gaseous BCl2, name: boron dichloride; binary-encounter-Bethe (BEB) theory on Hartree-Fock orbitals with an ωB97M-V threshold (remark: not checked against measurements); peak electron-impact TICS: 7.86 Å²; electron energy at the ionization cross section maximum: 70 eV
amorphous-phase Si$_4$O$_5$N$_2$, one HCl molecule, at one cell's lowest site, centred 2.76 Å from the nearest atom of the undisturbed glass, closest contact H to O 1.61 Å; r²SCAN+rVV10 (remark: not checked against measurements; a learned potential made the glass; for the intact gas, which may also react with the glass); solution energy (relative to the free gas, negative if bound): -0.29 eV; ZPE correction to E$_{sol}$: 0.06 eV
the gas-phase dissociative electron attachment e⁻ + PCl2(NEtMe) → PCl2 + NEtMe⁻; CCSD(T)//ωB97X-D3(BJ) (remark: not checked against measurements); reaction threshold energy from thermochemistry at 0 K: 2.52 eV
2H-moly disulfide, I at the S position; HSE06 (remark: this method missed its lab check); ε(+1/0) − E$_v$: 0.93 eV; donor ionization energy (+1/0): 0.51 eV
the gas-phase dissociative electron attachment e⁻ + CHF2CN → CHF2 + CN⁻, parent molecule: difluoroacetonitrile; PBE0-D3(BJ)//ωB97X-D3(BJ) (remark: not checked against measurements); reaction threshold energy from thermochemistry at 0 K: 0.97 eV
cassiterite (tin(IV) oxide), Fe at the Sn position, charge +1, spin 3/2, about D2h symmetry, nucleus: Fe with 6 O at 1.90 to 1.93 Å, part of the defect and with the most spin; HSE06 (remark: transition-metal guests' couplings missed their lab check; the ground state is unsure; the orbital term is left out, and may be large); ⁵⁷Fe hyperfine coupling constant A$_1$ (principal values A$_1$, A$_2$, A$_3$ in order of increasing magnitude): -13.9 MHz; ⁵⁷Fe hyperfine principal value of intermediate magnitude: -15.5 MHz; principal ⁵⁷Fe hyperfine coupling constant of largest magnitude: -15.5 MHz; ⁵⁷Fe Fermi contact hyperfine term due to core spin polarization: -36.4 MHz
amorphous Al2O3 with 7.2 OH per nm², C6H6 adsorbed, 1.11 nm² cell; rev-vdW-DF2//r²SCAN+rVV10 (remark: not checked against measurements; includes a surface proton's move; one patch of a glass that a learned potential made; the slab has a lower form); E$_{ads}$ of the molecule (negative = bound): -0.58 eV
the gas-phase dissociative ionization e⁻ + CH2FCN → CH2F + CN⁺ + 2 e⁻, parent molecule: fluoroacetonitrile; CCSD(T)//ωB97X-D3(BJ); reaction threshold energy from thermochemistry at 0 K: 18.91 eV
α-quartz silicon(IV) oxide in P3$_2$21, No. 154, complex of a Si vacancy and C at the Si position, charge -3, spin 1/2, about C1 symmetry, nucleus: Si with 4 O at 1.60 to 1.64 Å, 1.6 Å from the atom with the most spin; HSE06 (remark: HSE06, which gave the structure, may spread the hole too far; the isotropic part lacks core polarization); ²⁹Si Fermi contact term: 33.1 MHz; axial component b of the ²⁹Si hyperfine tensor (A∥ = a + 2b): -2.29 MHz
clean Si$_{0.5}$Ge$_{0.5}$(001)-(2×1) surface, reaction SiH2Cl2(g) → SiHCl2* + H* (dissociative adsorption) at the two atoms of one dimer (bare Si and bare Si), 2.46 nm² cell; r²SCAN+rVV10 (remark: one random arrangement of the alloy); d(Si–Si) at the TS (bond formed): 2.86 Å; d(H–Si) at the TS (bond formed): 1.67 Å; TS bond length of the Si–H bond that is cleaved: 1.61 Å; lower bound on the imaginary frequency of the transition state: 84 1/cm
amorphous phase of In-Ga-Zn-O with 2:2:1 cation stoichiometry, Ga atom (bonded to 5 O; 3.80 Å from the defect) at interstitial H (charge -1; as H on metal; nearest metals Ga at 1.7 Å, Zn at 1.7 Å, In at 3.0 Å, Ga at 3.0 Å and In at 3.2 Å); r²SCAN (remark: not checked against measurements; a learned potential made the glass; usually not the lowest form at this charge; includes a lasting rearrangement of the glass; without the cell's charged background, about 0.2 eV higher per unit of positive charge; with the core hole its sign may differ); initial-state gallium 1s core-electron binding energy minus its mean value in the film without defects: 0.25 eV; Ga 1s binding energy shift without final-state effects, relative to the same atom in the absence of the defect: 0.05 eV
wurtzite GaN co-doped with Zn (12.5% of cation sites) and Sn (12.5% of cation sites), stress-free, one quasi-random Ga36Zn6Sn6N48 cell; r²SCAN (remark: not checked against measurements); squared thickness-mode coupling factor k_t²: 1.9 %
ZrO$_2$ (Pca2₁) doped with Ge at 6.25% of the cation sublattice, stress-free, one quasi-random Zr30Ge2O64 cell; r²SCAN (remark: not checked against measurements); bulk modulus K (VRH): 184 GPa; VRH shear modulus: 87 GPa
amorphous phase of In-Ga-Zn-O with 4:2:3 cation stoichiometry, O atom (bonded to 1 In and 3 Zn; 3.71 Å from the defect) at interstitial H (charge +1; as a hydroxyl; nearest metals Zn at 2.4 Å, Zn at 2.5 Å, Zn at 2.6 Å, In at 2.8 Å and In at 3.6 Å); r²SCAN (remark: such values missed their lab check; a learned potential made the glass; includes a lasting rearrangement of the glass); ¹⁷O quadrupolar coupling constant C_Q: 2.34 MHz; electric-field-gradient (EFG) asymmetry η: 0.55
otherwise H-terminated Si(111), reaction Si2H6(g) → SiH3* + SiH3* (dissociative adsorption) at two neighbouring top atoms (bare Si and bare Si), 1.15 nm² cell; transition-state theory on rev-vdW-DF2//r²SCAN+rVV10 (remark: r2SCAN+rVV10 missed its lab check on barriers); log10 of the reaction rate per free site in s⁻¹ from the gas at 1 Torr and 400 °C: 0.8; log10 of the reaction rate per free site in s⁻¹ from the gas at 1 Torr and 600 °C: 1.3; log10 of the reaction rate per free site in s⁻¹ from the gas at 1 Torr and 800 °C: 1.6; log10 of the reaction rate per free site in s⁻¹ from the gas at 1 Torr and 1000 °C: 1.9; log10 of the rate constant in s⁻¹ from the adsorbed state at 400 °C: 8.0; log10 of the rate constant in s⁻¹ from the adsorbed state at 600 °C: 8.9
ZrAl in Cmcm, No. 63, Zr interstitial, in an open site, not as a dumbbell, lowest such form found; r²SCAN + dilute-defect thermodynamics with r²SCAN vibrations (remark: not checked against measurements; uses lower magnetic states in which it wasn't relaxed); log10 of the equilibrium defect concentration per lattice site at 400 °C in the stoichiometric crystal: -28.1; log10 of the equilibrium defect concentration per lattice site at 400 °C with 0.2 at.% excess Al: -31.7; log10 of the equilibrium defect concentration per lattice site at 400 °C with 0.2 at.% excess Zr: -24.4
isolated neutral He–Ba diatomic system, lowest electronic state found, spin-unrestricted; scalar-relativistic r²SCAN; excess of α over β electrons at an interatomic distance of 1.1 Å: 2; excess of α over β electrons at an interatomic distance of 1.2 Å: 0.00; excess of α over β electrons at an interatomic distance of 1.3 Å: 0.00; excess of α over β electrons at an interatomic distance of 1.4 Å: 0.00; excess of α over β electrons at an interatomic distance of 1.5 Å: 0.00; excess of α over β electrons at an interatomic distance of 1.6 Å: 0.00
nickel disilicide (NiSi$_2$) in Fm$\bar{3}$m, No. 225, unsupported (111) film with a thickness of 1.24 nm, made, 12 atomic layers, both faces Si-terminated and cut 0.78 Å above the next Ni layer, with 8 Cl atoms/nm² adsorbed in an ordered layer on the top face, 300 K, current along [1-21]; RPBE on rescaled r²SCAN geometries (remark: not checked against measurements); Sharvin conductance per width G$_{Sh}$/W at a Fermi-level offset of -0.2 eV: 8.29 G₀/nm; Sharvin conductance per width G$_{Sh}$/W at a Fermi-level offset of -0.1 eV: 7.57 G₀/nm; Sharvin conductance per width G$_{Sh}$/W at a Fermi-level offset of +0.1 eV: 8.43 G₀/nm; Sharvin conductance per width G$_{Sh}$/W at a Fermi-level offset of +0.2 eV: 8.80 G₀/nm
gas-phase reaction IrCp(C2H4)(CO) → IrCp(CO) + C2H4; ωB97M-V//PBE0-D3(BJ) (remark: not checked against measurements; a ground state's spin is unsure); bond dissociation enthalpy, ΔH_298: 246.9 kJ mol⁻¹; ΔG (298 K, 1 bar): 193 kJ mol⁻¹; ΔG (500 K, 1 bar): 156 kJ mol⁻¹; ΔG (700 K, 1 bar): 120 kJ mol⁻¹
electron-impact ion-pair formation from gas-phase IrOBr$_2$ giving IrOBr⁺ and Br⁻; CCSD(T)//ωB97X-D3(BJ) (remark: not checked against measurements; some of this molecule's thresholds have a large triples correction; spin-contaminated); reaction threshold energy from thermochemistry at 0 K: 9.02 eV
(100) HfF$_4$, reaction Hf* + 4 F* + 3 Hacac(g) → Hf vacancy + HfF(acac)3(g) + 3 HF(g) at a top Hf atom (originally bonded to 6 F), 1.52 nm² cell; ωB97M-V//r²SCAN+rVV10 (remark: r2SCAN+rVV10 missed its lab check on which materials etch); overall reaction energy per removed atom: 3.12 eV
Mo (110), bare, reaction BuPO3H2 → O2P(OH)Bu* + H* (by O-H scission; BuPO3H2 = butylphosphonic acid), 1.12 nm² cell, gas at 10 Pa; transition-state theory on rev-vdW-DF2//r²SCAN+rVV10 (remark: this method missed its lab check on sticking probabilities); Arrhenius activation energy of the surface reaction starting from the adsorbed state at 250 °C: 0.01 eV; decadic logarithm of the rate coefficient in s⁻¹ for reaction out of the adsorbed state at 250 °C: 12.7; log10 of the rate constant of the reverse reaction in s⁻¹ at 250 °C: -3.5; log10 of the fraction of impinging molecules that react at 250 °C: 0.0
RuAl(110) surface carrying 12.0 adsorbed iodine atoms per nm², with no adsorbates beforehand, removal of one surface atom as RuI4(g), 1.00 nm² cell; r²SCAN+rVV10 (remark: not checked against measurements; a rebuilt layer, which a real surface needn't reach; an upper bound; r2SCAN+rVV10's magnetism here may be an artefact); lowest-energy removal cost among the sites examined, any ligands taken off the surface: 3.20 eV
one Rh atom on free-standing monolayer 1H-MoS2 with one S vacancy in the upper face, where it lands from above, in a periodic sheet of 80 atoms; HSE06+rVV10 on r²SCAN+rVV10 geometries; HOMO energy relative to the vacuum level on the atom's side: -6.27 eV; LUMO level, with the atom-side vacuum level as zero: -4.41 eV
cleavage of the Si–Ge bond by aqueous F⁻ in the SiH$_2$(OH)-Ge(GeH$_3$)$_3$ cluster model of SiGe, 3 further explicit waters, etchant at 1 mol/L, associative path; ωB97M-V/SMD//B3LYP-D4 (remark: this method missed its lab check; the change with temperature is unreliable; ωB97M-V's barriers for Ge and SiGe are far above those from measured etch rates); Gibbs energy of activation at 80 °C taken as the largest increase from the reactants or any preceding minimum: 58.6 kJ mol⁻¹; log₁₀(k$_{TST}$/s⁻¹) per bond (80 °C, [etchant] = 1 M): 4.2
4H-carborundum, Ru at the Si position, in its lowest form at each charge; DD-r²SCAN (remark: not checked against measurements); acceptor ionization energy (0/−1): 2.84 eV; pressure coefficient of the energy separation from the VBM up to the (0/-1) level: 7 meV/GPa; pressure coefficient of E$_C$ − ε(0/-1): -4 meV/GPa
Ti(0001) with 3.4 Br per nm² on its terrace, etch step *TiBr + *Br → TiBr2(g) (the Ti is an adatom, and takes Br from the terrace), 1.19 nm² cell; rev-vdW-DF2//r²SCAN+rVV10 (remark: not checked against measurements; a higher saddle may lie on the way; its electronic state is in doubt; r2SCAN+rVV10's magnetism here may be an artefact); activation energy: 0.07 eV; reverse reaction barrier with the products still adsorbed: 0.04 eV
amorphous In-Ga-Zn oxide (In:Ga:Zn = 5:1:3), O atom (bonded to 3 In at 2.05 to 2.19 Å), defect-free, quenched sample 3; r²SCAN (remark: such values missed their lab check; a learned potential made the glass); ¹⁷O quadrupolar coupling constant C_Q: 6.11 MHz; electric-field-gradient (EFG) asymmetry η: 0.43
the reaction BHN(C(CH3)(NCH(CH3)2))(CH(CH3)2)* → iPr-amd* + BH* on Co(0001), iPr-amd: N,N'-diisopropylacetamidinate; optB88-vdW//rev-vdW-DF2 (remark: not checked against measurements); ΔE$_r$ (each adsorbed species calculated separately): 0.66 eV
MoO$_2$Cl* → MoO$_2$* + Cl* on the Mo/Si-terminated (110) surface of tetragonal MoSi$_2$; harmonic transition-state theory on optB88-vdW//rev-vdW-DF2 (remark: the same calculation in rev-vdW-DF2 missed its lab check on barriers; the barrier may be too low, as DFT didn't follow the whole path; the saddle is mainly another motion than the bond's breaking); log10 k$_f$(200 °C) in s⁻¹: 4.6; log10 k$_f$(300 °C) in s⁻¹: 6.0; log10 k$_f$(400 °C) in s⁻¹: 7.0; base-10 logarithm of the per-site reverse rate constant in s⁻¹ at 300 °C and unit coverages: 5.6
CH2 adsorbed on Ru(10-11); r²SCAN+rVV10//rev-vdW-DF2 (remark: the same calculation in rev-vdW-DF2 missed its lab check); E$_f$ (vs. CH$_4$(g), H$_2$(g)): 0.15 eV
V_O in a-InGaZnO$_4$ (cooling rate 3 K/ps), mean over O sites bonded to 1 In + 2 Ga; r²SCAN (remark: a learned potential made the glass; not checked against measurements); energy offset from the mean O site, q = +2: 0.12 eV